formula & case & functional & remark & result \\
\hline
5-layer stack of WS2 in AbA BcB CaC BcB CaC stacking & site letters run upward through the stack, cations lowercase and anions uppercase & r²SCAN+rVV10 & not checked against measurements & Γ-point valence band edge referenced to the upper vacuum level -5.349 eV; layer 1 contribution to the VBM (layers counted from the bottom) 4 %; layer 2 contribution to the VBM (layers counted from the bottom) 22 %; layer 3 contribution to the VBM (layers counted from the bottom) 41 %; layer 4 contribution to the VBM (layers counted from the bottom) 27 %; layer 5 contribution to the VBM (layers counted from the bottom) 6 % \\
4L WSe$_{2}$ (AbA/BcB/CbC/BaB) & site letters run upward through the stack, cations lowercase and anions uppercase & r²SCAN+rVV10 & not checked against measurements & Γ-point valence band edge referenced to the upper vacuum level -5.133 eV; layer 1 contribution to the VBM (layers counted from the bottom) 7 %; layer 2 contribution to the VBM (layers counted from the bottom) 35 %; layer 3 contribution to the VBM (layers counted from the bottom) 44 %; layer 4 contribution to the VBM (layers counted from the bottom) 14 %; E$_{C}$ − E$_{vac}$,top at 0.53 of the Γ→K path -3.858 eV \\
3-layer stack of α-In2Se3 (fourfold side down) in AbBcA BcCaB CaAbC stacking & site letters run upward through the stack, cations lowercase and anions uppercase & rev-vdW-DF2 with spin-orbit coupling & not checked against measurements; rough, as the gap is nearly or fully closed & E$_{VBM}$ − E$_{vac}$(top) at 0.30 of the way from Γ to M -6.458 eV; layer 1 contribution to the VBM (layers counted from the bottom) 0.00 %; layer 2 contribution to the VBM (layers counted from the bottom) 0.00 %; layer 3 contribution to the VBM (layers counted from the bottom) 100 %; E$_{C}$ − E$_{vac}$,top at 0.15 of the Γ→K path -6.519 eV; projected weight of the lowest-energy conduction band state on layer 1 from the bottom 45 % \\
AbA-BaB-AbA heterostack of bilayer MoS$_{2}$ beneath monolayer WS$_{2}$ & site letters run upward, cations lowercase and anions uppercase, layers constrained to equal in-plane lattice constants & rev-vdW-DF2 with spin-orbit coupling & not checked against measurements & Γ-point valence band edge referenced to the upper vacuum level -5.547 eV; layer 1 contribution to the VBM (layers counted from the bottom) 15 %; layer 2 contribution to the VBM (layers counted from the bottom) 54 %; layer 3 contribution to the VBM (layers counted from the bottom) 31 %; E$_{C}$ − E$_{vac}$,top at 0.53 of the Γ→K path -4.487 eV; projected weight of the lowest-energy conduction band state on layer 1 from the bottom 37 % \\